| formula | space group | system | method | result | experiment |
|---|---|---|---|---|---|
| TaS2 | - | nanosheet, bilayer, 180° twist, S on top of S | PBE+D3(BJ) | lattice parameter a 3.307 Å; ⟨d_NN⟩ 2.471 Å; thickness d from the bottommost to the topmost atom 9.632 Å; distance between the centres of the two layers 6.489 Å | - |
| CdBr2 | - | nanosheet, 2L, θ = 180°, Br aligned over a deeper Br atom | r2SCAN+D3(BJ) | lattice parameter a 3.988 Å; ⟨d_NN⟩ 2.785 Å; thickness d from the bottommost to the topmost atom 9.461 Å; distance between the centres of the two layers 6.324 Å | - |
| orthorhombic CoPdSbAs | #25 | - | r2SCAN | lattice parameter a 3.771 Å; b lattice parameter 5.366 Å; lattice parameter c 6.722 Å; density 8.841 g/cc; ⟨d_NN⟩ 2.493 Å; average distance from Sb to its 6 nearest neighbors 2.621 Å | - |
| ScGaS3 | - | nanosheet | PBE+D3(BJ) | lattice parameter a 3.692 Å; ⟨d_NN⟩ 2.337 Å; thickness d from the bottommost to the topmost atom 6.039 Å | - |
| InSe | - | sheet, two layers, parallel, Se over Se | PBE+D3(BJ) | lattice parameter a 4.024 Å; ⟨d_NN⟩ 2.661 Å; thickness d from the bottommost to the topmost atom 14.48 Å; distance between the centres of the two layers 9.091 Å | - |
| PtSSe | - | nanosheet, bilayer, parallel stacking, Se over Se | PBE+D3(BJ) | lattice parameter a 3.644 Å; ⟨d_NN⟩ 2.445 Å; thickness d from the bottommost to the topmost atom 7.421 Å; distance between the centres of the two layers 4.875 Å | - |
| NiClBr | - | sheet, two layers, turned 180°, Cl over Br | PBE+D3(BJ) | lattice parameter a 3.547 Å; ⟨d_NN⟩ 2.445 Å; thickness d from the bottommost to the topmost atom 9.115 Å; distance between the centres of the two layers 6.384 Å | - |
| tetragonal ordered Cs0.5Na0.5Au | #123 | - | PBE | lattice parameter a 3.923 Å; lattice parameter c 8.019 Å; density 7.398 g/cc; ⟨d_NN⟩ 3.207 Å; average distance from Cs to its 14 nearest neighbors 3.838 Å | - |
| hexagonal ZrWN2 | #187 | - | PBE | lattice parameter a 3.673 Å; lattice parameter c 4.424 Å; density 9.740 g/cc; ⟨d_NN⟩ 2.120 Å; average distance from W to its 5 nearest neighbors 2.157 Å | - |
| 3R-MoS2 | #160 | - | PBE+D3(BJ) | lattice parameter a 3.152 Å; lattice parameter c 17.96 Å; density 5.160 g/cc; ⟨d_NN⟩ 2.399 Å; average distance from S to its 3 nearest neighbors 2.399 Å | a = 3.16, c = 18.45 Å (molybdenite-3R), density 5.0098 g/cm³ (3R, single crystal) |
| hexagonal Ag3Au3Sn2 | #187 | - | r2SCAN | lattice parameter a 6.100 Å; lattice parameter c 4.718 Å; density 12.58 g/cc; ⟨d_NN⟩ 2.934 Å; average distance from Sn to its 12 nearest neighbors 3.008 Å | - |
| BeSiCS | - | sheet, two layers, turned 180°, S over S | PBE+D3(BJ) | lattice parameter a 3.207 Å; ⟨d_NN⟩ 1.890 Å; thickness d from the bottommost to the topmost atom 9.218 Å; distance between the centres of the two layers 6.074 Å | - |